Simulation summary

With rev-vdW-DF2//r²SCAN+rVV10, we obtain for the etch step (*Si)GeH2(OH) + HCl(g) → *SiH + GeH2Cl(OH)(g) (HCl breaking the last Ge-Si back bond) on Si(111) with a monolayer of H (one on each outermost Si atom) (lateral cell size: 1.15 nm²) (remark: r2SCAN+rVV10 missed its lab check on barriers) an energy barrier from the adsorbed reactants to the transition state of 1.61 eV, a transition state energy ETS referenced to the free reactants of 1.20 eV and a backward barrier from the surface-bound products of 1.74 eV.

Calculations on the reaction O-H* + SiPh(OMe)3 → O-SiPh(OMe)2* + MeOH (first ligand exchange) on hydroxylated α-Al2O3 substrate, (0001) face, bridging OH site density 15.3 nm⁻² (1.37 nm² simulation cell) with RPBE//r²SCAN+rVV10 (remark: r2SCAN+rVV10 missed its lab check on barriers; a higher saddle may lie on the way) yield an activation barrier from the adsorbed state of 2.04 eV, a relative energy of the transition state (zero = separated reactants) of 2.48 eV, a backward barrier from the adsorbed products of 1.92 eV and an overall activation energy, largest rise from any state to a later one, with desorption included of 2.48 eV.

With r²SCAN+rVV10, we obtain for the etch step (*O)3SiF + CF2(g) → (*O)2SiF-CF2-*O (CF2 inserting into the Si-O back bond) on α-cristobalite SiO2(101) with 4.9 F per nm² (1.63 nm² cell) (remark: this method missed its lab check on barriers) an energy barrier from the adsorbed reactants to the transition state of 0.52 eV, a transition state energy ETS referenced to the free reactants of 0.27 eV, a backward barrier of 1.01 eV and a largest energy rise from any state to a later one on the reaction profile (overall barrier) of 0.52 eV.

Calculations on the etch step (*GeH)(*Si)2SiF + HF(g) → (*Si)2SiF2 + *GeH2 (HF breaking the Si-Ge dimer bond) on H/Si0.5Ge0.5(100)-(2×1) at a coverage of one H on each dimer atom (Si site with initial bond lengths Si–F 1.62 Å, Si–Si 2.35 and 2.36 Å, Si–Ge 2.46 Å, cleavage of the 2.46 Å bond, 1.22 nm² surface cell) with r²SCAN+rVV10 (remark: this method missed its lab check on barriers; one random arrangement of the alloy) yield an energy barrier from the adsorbed reactants to the transition state of 1.37 eV, a transition state energy ETS referenced to the free reactants of 0.97 eV and a backward barrier of 2.48 eV.